Calculations on the reaction O-BH2* + NH3 → O-BH(NH2)* + H2 (co-reactant's ligand exchange; following O-H* + BH3 → O-BH2* + H2; the grafted B is bonded to one O of the surface) on (101)-oriented alpha-cristobalite SiO2 with a silanol number of 4.9 OH/nm2 (all single silanols) (1.63 nm² cell) with r2SCAN+rVV10 yield a d(B–N) of the new bond in the product of 1.41 Å and a d(H–O) of the new bond in the product of 0.98 Å.